- Sc₂O₃ (scandium oxide) [C2/m], external pressure of 4 GPa: DFT-PBEsol enthalpy relative to the R3̄c phase 50.21 meV/atom